Simulation summary

5-atom Bi cluster on bare β-Si₃N₄(0001), lowest-energy non-flat-lying structure by r²SCAN+rVV10 (remark: the surface is metastable, as it has a lower form) => minimum Bi-Bi interatomic distance in the cluster 3.02 angstrom, d_min to surface N 2.22 angstrom, Q_Bader of the cluster 1.98 e, total Hirshfeld spin moment of the cluster 0.7 Bohr magnetons, binding energy of the cluster to the surface, relative to the free cluster in the same frozen geometry (positive if bound) 11.94 eV